Computed values

SrLi2AsH in Cmcm, no. 63, (100) surface plane, 8.4 Å thick film; SG4; ionisation energy 3.64 eV